Computed values

## InZn3Ba (space group #107)
PET-MAD-S 1.6 (machine-learned potential) results
formation energy: -0.30 eV per atom

## Ru2Sc3Mg (space group #123)
SCAN results
formation energy: -0.52 eV per atom

## Mg2Pd3Sn2 (space group R3m)
WC results
formation energy: -0.64 eV per atom

## NbTa2N3 (space group #190)
LAK results
formation energy: -1.29 eV per atom

## Hf2ZrAu3Ag3Zn3 (space group Imm2)
optPBE-vdW results
formation energy: -0.27 eV per atom

## Ba2SiGe (space group Amm2)
r2SCAN meta-GGA results
formation energy: -0.62 eV per atom

## Fe4Al3Ge (space group Im-3m)
r2SCAN meta-GGA results
formation energy: -0.09 eV per atom

## Be2SnGeSb2As2 (space group C2)
AM05 results
remark: doubtful: it includes the strain energy of another functional's geometry
formation energy: 0.00 eV per atom